Calculated properties

An Au interstitial defect (Auᵢ) in CdI2-type hafnium disulphide was studied in r2SCAN+rVV10 with HSE06 band edges (remark: a lower state may be missing; a charge may not be stable; such peaks were too low in GaN), where its emission peak if radiative (electron capture at charge +2) equals 0.97 eV.

Within PBEsol on HSE06 geometries, a La-on-Al substitution neighboring a Ga-on-Al substitution (La_Al–Ga_Al) in alpha-aluminum oxide (space group R3̄c) (charge -1, spin 1/2, about C1 symmetry) (remark: this charge is never the stable one) is found to have a net spin on all the Al atoms of 0.05 electrons, a net spin on all the Ga atoms of 0.39 electrons, a net spin on all the La atoms of 0.01 electrons and a net spin on all the O atoms of 0.55 electrons.